Mg2YPd4Al (space group R-3m), (11-20) surface, 6.8 Å film by r²SCAN → mean distance to the nearest neighbour 2.651 Å, distance between the film's outermost nuclei 4.778 Å, shortest distance between two atoms 2.563 Å
Y2Ge3N4O3 (space group P-421m), (100) surface, 11.7 Å film by HSE06 → mean distance to the nearest neighbour 1.872 Å, distance between the film's outermost nuclei 10.73 Å, shortest distance between two atoms 1.740 Å